Computed values

crystal	system	functional	remark	result
Si0.5Ge0.5(100)-(2×1), with one Cl on each dimer atom	etch step (*Si)GeCl3 → *SiCl + GeCl2(g) (GeCl2 leaving; once the site has reacted with 2 Cl2), at the Ge that starts bonded to Cl at 2.18, Cl at 2.18, Cl at 2.20, Cl at 2.77 and Si at 2.53 Å, whose 2.18 Å bond breaks, whose 2.53 Å bond breaks, 1.22 nm² cell	HSE06-D3(BJ)//r²SCAN+rVV10 with a ωB97M-V cluster correction	r2SCAN+rVV10 missed its lab check on barriers; a lower path may exist; includes the strain of a crowded layer; may include the relief of strain in an etched pit; one random arrangement of the alloy; other bonds change too	backward activation energy Ea,b (adsorbed products as reference) 1.14 eV
N dangling bond (backed by two Si) near the interface of Si3N4 on Si(001)	1.6 Å into the amorphous Si3N4 from interface 2, total charge -1, reaction: N-H → bare N + H in a nearby bond	HSE	one path at one site in one model; the bonds that change differ from those named; the products have a lower arrangement; not checked against measurements	activation energy of the reverse reaction 0.30 eV
otherwise bare GaN(10-10)	reaction Zn(C2H5)2(g) + NH2* → NH(ZnC2H5)* + C2H6(g) (exchange with a surface group; the two bonds swap partners) at a surface Ga atom, neighbouring N capped by H, 1.32 nm² simulation cell	HSE06-D3(BJ)//r²SCAN+rVV10	not checked against measurements; a barrierless path may exist; a higher saddle may lie on the way; the saddle covers only a later part of the step; the saddle covers only part of the step	energy barrier of the reverse surface reaction, from adsorbed products 0.44 eV
hydroxylated rutile SnO2(110) with 4.7 terminal and 4.7 bridging OH groups per nm²	reaction O-ZnMe* + H2O → O-Zn(OH)* + CH4 (co-reactant's ligand exchange; following O-H* + ZnMe2 → O-ZnMe* + CH4; the grafted Zn is bonded to one O and one OH of the surface), cell cross-section 1.29 nm² parallel to the surface	rev-vdW-DF2//r²SCAN+rVV10	r2SCAN+rVV10 missed its lab check on barriers; other bonds change too; sensitive to the slab's thickness	energy barrier of the reverse surface reaction, from adsorbed products 1.38 eV